Simulation summary

DFT-HSE06 run on HfO2 (Pca21), C on O's site next to Si on Hf's site, charge +1, spin 1/2, on the O site with 4 Hf at a mean 2.18 Å, about C1 symmetry, nucleus: Hf with 7 O at 2.01 to 2.36 Å, 3.23 Å from the atom with the most spin (remark: the electron may be partly the host's own) finished: net spin on the atom (in its Voronoi cell) = 0.008 electrons, net p spin on the atom (in its PAW sphere) = 0.001 electrons, net d spin on the atom (in its PAW sphere) = 0.006 electrons